scission of surface-bound RhCl(CO)2 into surface-bound RhCl(CO) and CO on Rh(211) predosed with O to 7.5 atoms/nm², simulation cell of 1.07 nm² in the surface plane
functional: optB88-vdW//rev-vdW-DF2
remark: the same calculation in rev-vdW-DF2 missed its lab check on clean surfaces' barriers; the barrier may be too high, as the path starts above the reactants' lowest state; the layer rearranges into a higher form than its reference, and a lower one may exist
apparent activation barrier, referenced to the gas-phase reactant: -2.18 eV
change in apparent activation energy relative to the clean surface, both measured from the gas phase: 2.09 eV

reaction MoCp2Cl2* → MoCp2Cl* + Cl* on Mo(110) precovered with 3.4 C2H5 per nm², simulation cell of 1.75 nm² in the surface plane
functional: optB88-vdW//rev-vdW-DF2
remark: the same calculation in rev-vdW-DF2 missed its lab check on clean surfaces' barriers; any barrier to entering the layer is left out
apparent activation barrier, referenced to the gas-phase reactant: -2.05 eV

SiH2I2* → SiHI2* + H* step on Si-terminated NiSi2(111) at a PF3 precoverage of 1.7 nm⁻², simulation cell of 1.15 nm² in the surface plane
functional: rev-vdW-DF2
remark: this method missed its lab check on clean surfaces' barriers; any barrier to entering the layer is left out
apparent activation barrier, referenced to the gas-phase reactant: 0.00 eV

dissociation of adsorbed N2O into N2* and O* on Ru(0001) carrying 0.6 p-cymene per nm², 1.59 nm² cell, cymene: p-cymene
functional: RPBE//rev-vdW-DF2
remark: any barrier to entering the layer is left out
apparent activation barrier, referenced to the gas-phase reactant: -0.14 eV

dissociation of adsorbed SiH3F into adsorbed SiH2F and H on the Co/Si-terminated CoSi2(110) surface
functional: r2SCAN+rVV10//rev-vdW-DF2
remark: the same calculation in rev-vdW-DF2 missed its lab check; it probably has a faster way to split; a reactant or product has no intact minimum
apparent activation barrier, referenced to the gas-phase reactant: 0.06 eV

NbCl5* → NbCl4* + Cl* step on Si-terminated NbSi2(10-12) at a N(CH3)2 precoverage of 3.3 nm⁻², simulation cell of 1.53 nm² in the surface plane
functional: RPBE//rev-vdW-DF2
remark: the saddle has no imaginary mode on a rigid slab; the surface itself rearranges; the layer rearranges into a higher form than its reference, and a lower one may exist; the search may have missed a lower arrangement of the layer
apparent activation barrier, referenced to the gas-phase reactant: 1.36 eV
change in apparent activation energy relative to the clean surface, both measured from the gas phase: 1.89 eV

dissociation of adsorbed HCOOH into adsorbed CHOH and O on Ir(111) at an EtCp precoverage of 1.2 nm⁻², simulation cell of 1.61 nm² in the surface plane
functional: r2SCAN+rVV10//rev-vdW-DF2
remark: the same calculation in rev-vdW-DF2 missed its lab check on clean surfaces' barriers; any barrier to entering the layer is left out
apparent activation barrier, referenced to the gas-phase reactant: -0.09 eV

elementary step Si3H8* → SiH3SiH2* + SiH3* on the Si-terminated tetragonal WSi2(112) slab bearing 14.5 F per nm², simulation cell of 1.24 nm² in the surface plane
functional: optB88-vdW//rev-vdW-DF2
remark: the same calculation in rev-vdW-DF2 missed its lab check on clean surfaces' barriers; the layer has a lower arrangement that the search missed; the surface itself rearranges; counts from the reactant's rearranged layer; may include a further rebuilding of the surface; a lower path may have been missed; only an estimate, as no saddle converged
apparent activation barrier, referenced to the gas-phase reactant: 1.98 eV

MoOCl3–Cl bond-breaking step MoOCl4* → MoOCl3* + Cl* on Si-terminated t-MoSi2(112) with 6.5 CH3 nm⁻² preadsorbed, simulation cell of 1.24 nm² in the surface plane
functional: rev-vdW-DF2
remark: this method missed its lab check on clean surfaces' barriers; the layer has a lower arrangement that the search missed; the barrier may be too high, as the path starts above the reactants' lowest state; the surface itself rearranges; the layer rearranges into a higher form than its reference, and a lower one may exist; may include a further rebuilding of the surface; any barrier to entering the layer is left out
apparent activation barrier, referenced to the gas-phase reactant: -0.91 eV

reaction SiH3N(CH3)2* → SiH2N(CH3)2* + H* on Si-terminated MnP-type RhSi(011) (axes b < a < c) precovered with 3.8 CH2CHCH2 per nm², simulation cell of 1.58 nm² in the surface plane
functional: optB88-vdW//rev-vdW-DF2
remark: the same calculation in rev-vdW-DF2 missed its lab check on clean surfaces' barriers; the layer has a lower arrangement that the search missed; the layer rearranges into a higher form than its reference, and a lower one may exist; any barrier to entering the layer is left out
apparent activation barrier, referenced to the gas-phase reactant: -0.80 eV

reaction Sc(Me-amd)Cp2* → Sc(CH3NC(CH3)NCH2)Cp2* + H* on Al/Sc-terminated Al3Sc(111) precovered with 2.0 (Cp) per nm², 2.03 nm² cell, Me-amd: N,N'-dimethylacetamidinate
functional: rev-vdW-DF2
remark: this method missed its lab check on clean surfaces' barriers; any barrier to entering the layer is left out
apparent activation barrier, referenced to the gas-phase reactant: 0.10 eV

reaction CoCp2* → Co(Cp)* + (Cp)* on Co/Si-terminated CoSi(100) precovered with 20.5 Co per nm², simulation cell of 1.56 nm² in the surface plane
functional: optB88-vdW//rev-vdW-DF2
remark: the same calculation in rev-vdW-DF2 missed its lab check on clean surfaces' barriers; the path may rise further; only an estimate, as no saddle converged
apparent activation barrier, referenced to the gas-phase reactant: -0.63 eV